Simulation summary

Crystal	System	Functional	Remark	Hf 4f core-level shift from the average line within undefected orthorhombic-phase Hf₀.₅Zr₀.₅O₂ [eV]
(100)-oriented orthorhombic Hf₀.₅Zr₀.₅O₂ on amorphous SiO₂	Hf atom (bonded to 5 O at 1.99 to 2.46 Å and 2 F at 2.16 to 2.26 Å; bonded to the added F; 0.7 Å into the orthorhombic Hf0.5Zr0.5O2 from the interface) at an O vacancy with added 2 F (charge 0; 0.7 Å into the orthorhombic Hf0.5Zr0.5O2 from the interface) in a stack	r2SCAN ΔSCF on HSE06 geometries	atoms' shifts narrowly missed their lab check; one small model of the interface; the alloy is an ordered stand-in; the frozen core made Hf's shifts 21% too large in test molecules	0.94